DFT results

Compound & Space group & Case & Method & Remark & D(E) averaged from about 0.4 eV below to about 0.4 eV above EF [states/eV per atom] \\
\hline
Al₂C₂Ta₃Zr & P3m1 & - & r2SCAN meta-GGA & - & 0.307 \\
ordered Ga₀.₅Al₀.₅Sb & C222 & Sb-site Se, on 1 of 16 sublattice sites & r2SCAN meta-GGA & doubtful: the cells may differ in a second way, such as a distortion that only some of them made, so their differences needn't come from the stated change & 0.352 \\
AsNi₂ & Fm3̄m & As-site Ga, 25% Ga-doped & revTPSS & - & 0.700 \\
Ag₄Al₃Ca₂Zn & P4̄m2 & Ag-site Pb (site 3 of 3), on 1 of 16 sublattice sites & DFT (PBEsol) & - & 0.485 \\